Simulation summary

At the scalar-relativistic ωB97M-V level, an isolated pair of neutral Y and Hf atoms (lowest electronic state found, spin-unrestricted) (remark: unlike r2SCAN's) shows a net number of unpaired electrons at 1.6 Å of 1 and a net number of unpaired electrons at 2.4 Å of 1.

At the scalar-relativistic r2SCAN level, the F–Rb pair (neutral atoms, isolated) (lowest state identified, spin-unrestricted SCF) shows a net number of unpaired electrons at 0.45 Å of 0.00, a net number of unpaired electrons at 0.5 Å of 0.00, a net number of unpaired electrons at 0.6 Å of 0.00, a net number of unpaired electrons at 0.7 Å of 0.00, a net number of unpaired electrons at 0.8 Å of 0.00 and a net number of unpaired electrons at 0.9 Å of 0.00.

According to scalar-relativistic MP2, the Ne–Co pair (neutral atoms, isolated) (lowest state identified, spin-unrestricted SCF) (remark: unlike r2SCAN's) has a net number of unpaired electrons at 1.5 Å of 1.

According to scalar-relativistic r2SCAN, the Ca–Hf pair (neutral atoms, isolated) (lowest state identified, spin-unrestricted SCF) has a net number of unpaired electrons at 1.3 Å of 4, a net number of unpaired electrons at 1.4 Å of 4, a net number of unpaired electrons at 1.5 Å of 4, a net number of unpaired electrons at 1.6 Å of 4, a net number of unpaired electrons at 1.8 Å of 4 and a net number of unpaired electrons at 2 Å of 4.

At the scalar-relativistic r2SCAN level, the isolated neutral Bi–Bi diatomic system (lowest state identified, spin-unrestricted SCF) (remark: spin-contaminated, so the true ground state's may differ) shows a net number of unpaired electrons at 0.7 Å of 0.00, a net number of unpaired electrons at 0.9 Å of 0.00 and a net number of unpaired electrons at 2.6 Å of 0.00.

According to scalar-relativistic ωB97M-V, the Mg–Cr pair (neutral atoms, isolated) (lowest state identified, spin-unrestricted SCF) (remark: unlike r2SCAN's) has a net number of unpaired electrons at 1.3 Å of 2, a net number of unpaired electrons at 1.4 Å of 6 and a net number of unpaired electrons at 1.5 Å of 6.

At the scalar-relativistic r2SCAN level, an isolated pair of neutral H and Na atoms (lowest electronic state found, spin-unrestricted) shows a net number of unpaired electrons at 0.6 Å of 0.00, a net number of unpaired electrons at 0.7 Å of 0.00, a net number of unpaired electrons at 0.8 Å of 0.00, a net number of unpaired electrons at 0.9 Å of 0.00, a net number of unpaired electrons at 1 Å of 0.00 and a net number of unpaired electrons at 1.1 Å of 0.00.

At the scalar-relativistic r2SCAN level, the isolated neutral Co–Co diatomic system (lowest state identified, spin-unrestricted SCF) shows a net number of unpaired electrons at 1.3 Å of 2, a net number of unpaired electrons at 1.4 Å of 4, a net number of unpaired electrons at 1.5 Å of 4, a net number of unpaired electrons at 1.6 Å of 4, a net number of unpaired electrons at 1.8 Å of 6 and a net number of unpaired electrons at 2 Å of 6.

According to scalar-relativistic ωB97M-V, the P–Ga pair (neutral atoms, isolated) (lowest state identified, spin-unrestricted SCF) (remark: unlike r2SCAN's) has a net number of unpaired electrons at 1.8 Å of 0.00.

According to scalar-relativistic r2SCAN, an isolated pair of neutral S and Ar atoms (lowest electronic state found, spin-unrestricted) has a net number of unpaired electrons at 1.6 Å of 0.00, a net number of unpaired electrons at 1.8 Å of 0.00, a net number of unpaired electrons at 2 Å of 0.00, a net number of unpaired electrons at 2.2 Å of 0.00, a net number of unpaired electrons at 2.4 Å of 2 and a net number of unpaired electrons at 2.6 Å of 2.

At the scalar-relativistic r2SCAN level, the Rb–Cd pair (neutral atoms, isolated) (lowest state identified, spin-unrestricted SCF) shows a net number of unpaired electrons at 1.3 Å of 1, a net number of unpaired electrons at 1.4 Å of 1, a net number of unpaired electrons at 1.5 Å of 1, a net number of unpaired electrons at 1.6 Å of 1, a net number of unpaired electrons at 1.8 Å of 1 and a net number of unpaired electrons at 2 Å of 1.

At the scalar-relativistic Hartree-Fock level, an isolated pair of neutral Na and Re atoms (lowest electronic state found, spin-unrestricted) (remark: unlike r2SCAN's) shows a net number of unpaired electrons at 2.6 Å of 6.